First-principles data

Compound  Symmetry  Theory  Result
U2Cr30P19  P-6  DFT (r2SCAN)  minimum Cr–P interatomic distance 2.32 Å; minimum U–P interatomic distance 2.84 Å
Mn-Pt-Ga compound MnPt6Ga  #123  DFT (r2SCAN)  minimum Pt–Ga interatomic distance 2.76 Å; first-neighbor distance r(Pt–Pt) 2.76 Å; minimum Mn–Pt interatomic distance 2.77 Å
magnesium nickel fluoride MgNiF4  #65  r²SCAN+U  minimum Mg–F interatomic distance 1.98 Å; minimum Ni–F interatomic distance 2.00 Å
Ti-Pd-Au compound Ti3Pd3Au2  #123  DFT (r2SCAN)  minimum Ti–Pd interatomic distance 2.66 Å; first-neighbor distance r(Pd–Pd) 2.76 Å; minimum Ti–Au interatomic distance 2.76 Å
K2LiTa6O12(PO4)3  P1  DFT (r2SCAN)  minimum P–O interatomic distance 1.53 Å; minimum Ta–O interatomic distance 1.86 Å; minimum Li–O interatomic distance 2.01 Å; minimum K–O interatomic distance 2.87 Å
nickel gallium boride Ni3GaB  #194  DFT (r2SCAN)  first-neighbor distance r(B–B) 1.99 Å; minimum Ni–B interatomic distance 1.99 Å; minimum Ni–Ga interatomic distance 2.46 Å
K3InO3  P-1  DFT (r2SCAN)  minimum In–O interatomic distance 2.03 Å; minimum K–O interatomic distance 2.62 Å
rubidium samarium erbium telluride Rb3Sm2ErTe6  #12  r²SCAN+rVV10  minimum Er–Te interatomic distance 3.08 Å; minimum Sm–Te interatomic distance 3.14 Å; minimum Rb–Te interatomic distance 3.60 Å